Computed values

When the reaction AlH3(N(CH3)3)* → AlH2(N(CH3)3)* + H* on Al-terminated RuAl(100) precovered with 13.0 F per nm² (simulation cell of 1.07 nm² in the surface plane) is calculated with r²SCAN+rVV10//rev-vdW-DF2 (remark: the same calculation in rev-vdW-DF2 missed its lab check on clean surfaces' barriers; the layer rearranges into a higher form than its reference, and a lower one may exist; an adsorbed state may be short-lived; the surface itself rearranges; no saddle, as the path falls straight to the products; the top lies below the separated reactants or products), the peak energy of the proposed reaction pathway with respect to the adsorbed reactant is -0.07 eV.
We ran r²SCAN on a Ga atom (bonded to 4 O at 1.85 to 1.91 Å) in indium gallium oxide (amorphous, 1 In per 1 Ga) (undefected host, quenched structure no. 7) (remark: such values missed their lab check; a learned potential made the glass) and found that its NQCC C_Q for Ga-71 is 32.7 MHz and its η (EFG) is 0.40.